Computed values

## Ca-La-Zn compound CaLaZn (space group I4mm), (110) surface plane, 12.7 Å film
HSE06 hybrid DFT results
density of states N(E) averaged over approximately E_F ± 0.2 eV: 0.777 states/eV per atom

## scandium chromium telluride ScCr2Te4 (space group C2/m), (001) surface plane, 12.2 Å film
DFT (PBEsol) results
density of states N(E) averaged over approximately E_F ± 0.2 eV: 0.574 states/eV per atom
spin polarization ratio near the Fermi energy: 57.46 %
maximum local spin moment: 3.443 μB

## bct Sn (space group I4/mmm), (001) surface, 6.7 Å film
r2SCAN meta-GGA results
remark: doubtful
density of states N(E) averaged over approximately E_F ± 0.2 eV: 0.436 states/eV per atom

## corundum-type V2O3 (space group R-3c)
DFT (PBEsol) results
density of states N(E) averaged over approximately E_F ± 0.2 eV: 0.305 states/eV per atom
spin polarization ratio near the Fermi energy: 22.86 %
maximum local spin moment: 0.863 μB
experiment: ordered moment 1.2 μB (for V)

## B2 AuSc
DFT-LDA results
density of states N(E) averaged over approximately E_F ± 0.2 eV: 0.808 states/eV per atom
avg. Fermi velocity v_F: 4.912 10⁵ m/s

## Ti-Cu-Zn compound Ti4CuZn (space group P4/mmm), (110) surface plane, 8.2 Å film
HSE06 hybrid DFT results
density of states N(E) averaged over approximately E_F ± 0.2 eV: 0.810 states/eV per atom

## GaTi4C2S (space group P-6m2)
DFT-LDA results
density of states N(E) averaged over approximately E_F ± 0.2 eV: 0.293 states/eV per atom

## nickel tungsten phosphide NiWP2 (space group P6_3/mmc), (10-10) surface plane, 14.4 Å film
DFT-LDA results
density of states N(E) averaged over approximately E_F ± 0.2 eV: 0.441 states/eV per atom

## B2 CdLu
rMS-RPBEl results
density of states N(E) averaged over approximately E_F ± 0.2 eV: 0.705 states/eV per atom
avg. Fermi velocity v_F: 5.362 10⁵ m/s

## Pd-Ni-Au-Sn compound Pd2NiAu3Sn6 (space group C2/m), (110) surface plane, 8.1 Å film
HSE06 hybrid DFT results
density of states N(E) averaged over approximately E_F ± 0.2 eV: 0.419 states/eV per atom

## Hf4Sb2AsP (space group P-3m1)
HSE06 hybrid DFT results
density of states N(E) averaged over approximately E_F ± 0.2 eV: 0.178 states/eV per atom

## (11-20)-oriented hexagonal tantalum diboride surface, 7.7 Å film
r2SCAN meta-GGA results
density of states N(E) averaged over approximately E_F ± 0.2 eV: 0.224 states/eV per atom